DFT-PBEsol run on triclinic In₂Ga₂AsSb₃ (space group P1), V_Ga⁰ (next to 4 Sb), cell size N_atoms = 32 (remark: doubtful) finished: total magnetization of the cell = 0.266 Bohr magnetons, maximum local spin moment = 0.033 Bohr magnetons
PBE+D4 run on trigonal Ga₈Se₅S₃ (space group P3m1), Si_Ga (site 5 of 8), x_Si = 12.5% (remark: doubtful) finished: total magnetization of the cell = 0.362 Bohr magnetons, maximum local spin moment = 0.166 Bohr magnetons
DFT (r2SCAN) run on S (space group P3221), Sb substituting for S, 1 in 27 finished: total magnetization of the cell = 1 Bohr magnetons, maximum local spin moment = 0.338 Bohr magnetons
WC run on monoclinic HfTi₂VO₈ (space group Pm), v_O⁰ (site 4 of 8), cell size N_atoms = 24 finished: total magnetization of the cell = 4 Bohr magnetons, maximum local spin moment = 1.620 Bohr magnetons
rev-vdW-DF2 run on trigonal GeBiSb₃Te₇ (space group P3m1), Sbᵢ⁰, cell size N_atoms = 36 (remark: doubtful) finished: total magnetization of the cell = 0.008 Bohr magnetons, maximum local spin moment = 0.000 Bohr magnetons
DFT-PBE run on Cs2AgInCl6 double perovskite (space group Fm-3m), Se substituting for Cl, 16.7% Se finished: total magnetization of the cell = 0.999 Bohr magnetons, maximum local spin moment = 0.335 Bohr magnetons
DFT-PBEsol run on Mg4ZnO5 (space group R-3m), neutral Mg vacancy (site 1 of 2), 40-atom cell finished: total magnetization of the cell = 2.005 Bohr magnetons, maximum local spin moment = 0.238 Bohr magnetons
DFT-PBEsol run on B3 TiC, As_C, on 1 of 16 sublattice sites (remark: doubtful) finished: total magnetization of the cell = 0.468 Bohr magnetons, maximum local spin moment = 0.021 Bohr magnetons
r²SCAN+D3(BJ) run on monoclinic Bi₄Se₃Te₃ (space group Cm), Se_Bi⁰ (site 1 of 4), cell size N_atoms = 30 (remark: doubtful) finished: total magnetization of the cell = 0.333 Bohr magnetons, maximum local spin moment = 0.088 Bohr magnetons
DFT-PBEsol run on rhombohedral HgZnSeTe (space group R3m), Cu_Hg, on 1 of 7 sublattice sites (remark: doubtful) finished: total magnetization of the cell = 0.203 Bohr magnetons, maximum local spin moment = 0.047 Bohr magnetons
r²SCAN+rVV10 run on trigonal ZnGeN₂ (space group P3m1), Sb_Ge, on 1 of 9 sublattice sites finished: total magnetization of the cell = 0.926 Bohr magnetons, maximum local spin moment = 0.142 Bohr magnetons
DFT (r2SCAN) run on tetragonal GeSi₅N₈ (space group I4̄), Ga_Si (site 2 of 2), on 1 of 20 sublattice sites finished: total magnetization of the cell = 1 Bohr magnetons, maximum local spin moment = 0.065 Bohr magnetons
DFT-PBE run on willemite-II Si₃N₄, Nᵢ⁰, cell size N_atoms = 28 finished: total magnetization of the cell = 1 Bohr magnetons, maximum local spin moment = 0.388 Bohr magnetons
DFT-PBEsol run on cubic Ba₂ZrPbO₆ (space group Fm3̄m), La_Ba, on 1 of 8 sublattice sites (remark: doubtful: the moment doesn't fit the electron count, so bands are partly filled on this k-mesh) finished: total magnetization of the cell = 0.591 Bohr magnetons, maximum local spin moment = 0.047 Bohr magnetons
DFT-PBEsol run on monoclinic Ta₂O₅ (space group P2/m), N_O (site 1 of 3), on 1 of 20 sublattice sites finished: total magnetization of the cell = 1 Bohr magnetons, maximum local spin moment = 0.748 Bohr magnetons
DFT-PBE run on defect chalcopyrite CdAl₂Te₄, Zn_Al (site 2 of 2), on 1 of 10 sublattice sites (remark: doubtful) finished: total magnetization of the cell = 0.181 Bohr magnetons, maximum local spin moment = 0.013 Bohr magnetons
SCAN run on tetragonal ZrO₂ (space group P4₂/nmc), Nb_Zr, on 1 of 8 sublattice sites finished: total magnetization of the cell = 1 Bohr magnetons, maximum local spin moment = 0.849 Bohr magnetons
TPSS run on cubic SrH₂ (space group Fm3̄m), V_H⁰, cell size N_atoms = 24 (remark: doubtful: the moment doesn't fit the electron count, so bands are partly filled on this k-mesh) finished: total magnetization of the cell = 0.778 Bohr magnetons, maximum local spin moment = 0.011 Bohr magnetons
WC run on hexagonal MoWS₄ (space group P6̄m2), Sb_Mo, on 1 of 4 sublattice sites (remark: doubtful) finished: total magnetization of the cell = 0.176 Bohr magnetons, maximum local spin moment = 0.034 Bohr magnetons
vdW-DF run on hexagonal WMoSe₂Te₂ (space group P6̄m2), V_Mo⁰, biaxial ε∥ = -0.75%, (0001) plane in the ordered lattice's basis, cell size 24 atoms (remark: doubtful: the moment doesn't fit the electron count, so bands are partly filled on this k-mesh) finished: total magnetization of the cell = 1.185 Bohr magnetons, maximum local spin moment = 0.190 Bohr magnetons
PBE+D3(BJ) run on HfS3 (space group P21/m), V substituting for Hf, under +1.5% of biaxial strain in the (001) plane, 1 in 8 finished: total magnetization of the cell = 1 Bohr magnetons, maximum local spin moment = 1.048 Bohr magnetons
PBE+D3(BJ) run on CdZnO2 (space group P-4m2), neutral F interstitial, 32-atom cell finished: total magnetization of the cell = 1 Bohr magnetons, maximum local spin moment = 0.242 Bohr magnetons
DFT (LDA) run on PbFCl-type YOCl, Ba_Y, on 1 of 8 sublattice sites (remark: doubtful: it relaxed to a cell whose proportions differ from the given one's by over 8%) finished: total magnetization of the cell = 0.615 Bohr magnetons, maximum local spin moment = 0.062 Bohr magnetons
DFT-PBE run on trigonal GaSc₂N₃ (space group P3m1), V_Sc⁰ (site 3 of 4), cell size N_atoms = 36 (remark: doubtful) finished: total magnetization of the cell = 3 Bohr magnetons